First-principles data

formula; symmetry; case; functional; remark; result
HfZn2O4; Pbam, No. 55; -; GGA-PBEsol; -; "direction-averaged hole mass m_h (harmonic mean) 1.371 mₑ; Hill-averaged shear modulus G_H 59.72 GPa; Hill-averaged Young's modulus 160.5 GPa; median photon energy hν for optical transitions 7.983 eV; Poisson's ratio ν_H in the Hill approximation 0.344"
Ca5SrSe6; P-62m, No. 189; -; HSE06 hybrid DFT; -; theoretical VBM–CBM gap 2.6 eV
wurtz-stannite copper zinc silicon sulfide; -; B_Si, 1 of 4 replaced; r2SCAN meta-GGA; -; "unit-cell edge length a 7.220 Å; cell length b 6.377 Å; c-axis length 6.078 Å; mean distance between the dopant and its 4 nearest neighbours 1.954 Å; change in average atomic volume -2.366 %"
Sn3Ni2RhSc3; P-62m, No. 189; (10-10) face, 12.6 Å thick layer; r2SCAN+rVV10; -; surface formation energy 1.8 J m-2
GaSc3; Pm-3m, No. 221; Si_Ga, x_Si = 25%; r2SCAN meta-GGA; -; mean density of states in a window of roughly ±0.4 eV centred on E_F 1.326 states/eV per atom
BaGd2CoO5; Immm; Mn substituting for Co, 1 in 4; HSE06 hybrid DFT; -; "total magnetization of the cell 68 μB; max. atomic spin moment m_s 6.932 μB"
AlPu3; P4mm, No. 99; -; r2SCAN meta-GGA; -; "mean density of states in a window of roughly ±0.4 eV centred on E_F 1.347 states/eV per atom; max. atomic spin moment m_s 4.462 μB"
AlGaMgSe2S2; C2, No. 5; -; r2SCAN meta-GGA; -; Debye temperature (elastic) 300.7 K
Sn3Pd12Cr; P4/mmm, No. 123; V_Sn^0 (site 2 of 2), 32-atom supercell, elemental reference states; SevenNet-l3i5 (machine-learned potential); -; E_form 2.8 eV
Al2ZnSc2; P4/mbm, No. 127; (100) face, 13.1 Å thick layer; HSE12s; -; mean density of states in a window of roughly ±0.2 eV centred on E_F 0.611 states/eV per atom
IrNaS2; P-3m1, No. 164; (10-10) face, 12.6 Å thick layer; HSE06 hybrid DFT; -; "mean nearest-neighbor separation 2.459 Å; slab thickness d between the centres of the outermost atoms 11.28 Å; minimum distance between any two atoms 2.259 Å"
Hg2CdS3; C2, No. 5; V_S^0 (3-fold site), supercell of 24 atoms; HSE06+D3(BJ); -; "theoretical maximum bandgap in the neighbourhood of the Fermi energy 2.372 eV; theoretical gap between the highest occupied and lowest unoccupied levels 2.372 eV"
barium germanate; P212121, No. 19; -; SevenNet-0+D3(BJ) (machine-learned potential); -; volume per atom 17 Å³/atom
Ga5P2As2Sb; C2; -; PBEsol+D3(BJ); doubtful: it includes the strain energy of another functional's geometry; formation enthalpy -0.3 eV/atom
Mg2In9Sn; P4/mmm; -; r2SCAN meta-GGA; -; "unit-cell edge length a 4.537 Å; c-axis length 14.61 Å"
Al5AuPtSr; Imm2, No. 44; (100) face, 10.3 Å thick layer; HSE06 hybrid DFT; doubtful: it includes the strain energy of another functional's geometry; surface formation energy 1.2 J m-2
AlCuIrNb; F-43m, No. 216; In_Al, 1 of 8 replaced; r2SCAN meta-GGA; -; theoretical gap between the highest occupied and lowest unoccupied levels 0.055 eV
GaIn2As3; Cmc21, No. 36; (100) face, 12.3 Å thick layer; r2SCAN meta-GGA; -; CBM depth below vacuum 4.0 eV
Ag2HgGeS4; I-42m; -; RS-DDH+SOC; -; "theoretical maximum bandgap in the neighbourhood of the Fermi energy 1.111 eV; theoretical gap between the highest occupied and lowest unoccupied levels 1.111 eV"
Au3Ba4; -; (10-11)-cut slab, approx. thickness 9 Å, Sr instead of the outermost Ba; GGA-PBEsol; -; mean density of states in a window of roughly ±0.2 eV centred on E_F 0.997 states/eV per atom
TaSrNO2; I4cm, No. 108; Ba_Sr, 1 of 8 replaced; PET-MAD-S 1.6 (machine-learned potential); -; ΔE_sub 0.3 eV
spinel V2MgO4; Fd-3m, No. 227; Ca_V, x_Ca = 12.5%; vdW-DF; not the ground state; "mean density of states in a window of roughly ±0.4 eV centred on E_F 0.520 states/eV per atom; spin polarization near the Fermi level 96.53 %; total magnetization of the cell 13 μB; max. atomic spin moment m_s 1.767 μB"
MgCa2Ba; C2/m, No. 12; Cs_Ba, 1 of 8 replaced; GGA-PBEsol; -; ΔE_sub 1.1 eV
TaNb9; P4/mmm; -; r2SCAN+D3(BJ); -; volume per atom 18 Å³/atom
KMoPO5Cl; P4/nmm; (100) surface, 6.4 Å film; GGA-PBEsol; -; net spin moment 0.1 μ_B/atom
GaMg2; P-62m, No. 189; Sn_Mg (13-fold site), 1 of 18 replaced; TM; doubtful; mean density of states in a window of roughly ±0.4 eV centred on E_F 0.344 states/eV per atom
GaLa2N3; C2/c, No. 15; (001) face, 11.9 Å thick layer; GGA-PBEsol; -; CBM depth below vacuum 2.4 eV
GaFeV; -; (110)-cut slab, approx. thickness 10 Å, In instead of the outermost Ga; r2SCAN meta-GGA; doubtful; theoretical VBM–CBM gap 0.0 eV
AlAgZr; I4mm, No. 107; (100) face, 10.6 Å thick layer; HSE06 hybrid DFT; -; work function 3.7 eV
SnTiPbBaO6; Pmmm, No. 47; -; GAM; -; "mean electronic dielectric constant ε_∞ 6.106; n_∞ (orientational average) 2.471"
PdFeYSi2; I-4m2, No. 119; (100) face, 7.9 Å thick layer; HISS; doubtful: it includes the strain energy of another functional's geometry; surface formation energy 1.1 J m-2
Ta2CN; P-6m2, No. 187; S_C, 1 of 8 replaced; MS-B86bl; doubtful: it includes the strain energy of another functional's geometry; ΔE_sub -0.8 eV